First-principles data

* rutile manganese difluoride (#136): r²SCAN+U calculated density 3.89 g cm⁻³ [experiment: density = 3.891 g/cm³ (298 K)]
* RhV2O6 (P42/mnm): r²SCAN cell volume per atom 9.9 Å³/atom
* Sc(OH)₂Br (#33): r²SCAN+rVV10 cell volume per atom 13.4 Å³/atom
* TaFeCo2 (Fm-3m): r²SCAN net spin moment 1.58 μ_B/atom